* 4H-SiC, C–B defect pair (C_i–B_Si), 4H polytype, charge 0, spin 1/2, on the hexagonal site of Si, about Cs symmetry, nucleus: C with 4 Si at 1.87 to 1.89 Å, 4.29 Å from the atom with the most spin, mean of 2 alike: r2SCAN on HSE06 geometries (remark: in a test radical the isotropic part was over 25% off the all-electron value) ¹³C isotropic hyperfine parameter a_iso 12.0 MHz, dipolar part of the ¹³C hyperfine interaction, (A∥ − A_iso)/2 1.24 MHz